## the reaction CH3C* → CH3* + C* on Si-terminated TaSi2(10-12)
r²SCAN+rVV10//rev-vdW-DF2 results
remark: not checked against measurements; the surface itself rearranges
reaction energy (each species adsorbed separately): 0.52 eV

## reaction RuO(cod)* → Ru(cod)* + O* on Ru(0001), cod: 1,5-cyclooctadiene
RPBE//rev-vdW-DF2 results
remark: this method puts whole depositions too far uphill
reaction energy (each species adsorbed separately): -0.09 eV